GaP0.033N0.967 (space group P63mc), random substitutional alloy; r2SCAN; average gallium–nitrogen nearest-neighbour (NN) separation 1.95 Å; average gallium–phosphorus nearest-neighbour (NN) separation 2.21 Å
Sc0.125Al1.875O3 (space group R-3c), random substitutional alloy; r2SCAN; formation enthalpy -3.32 eV atom⁻¹